Calculated properties

r2SCAN+rVV10 gives BiCrSe3 (P21/m) (at 300 K) a wavenumber below which vibrational modes carry 50% of the heat current of 29 cm-1 and a wavenumber below which vibrational modes carry 90% of the heat current of 84 cm-1.
r2SCAN+U predicts that rhombohedral scandium chromium vanadium oxide Sc2CrVO6 (#146) (temp. 600 K) has a wavenumber below which vibrational modes carry 50% of the heat current of 105 cm-1 and a wavenumber below which vibrational modes carry 90% of the heat current of 266 cm-1.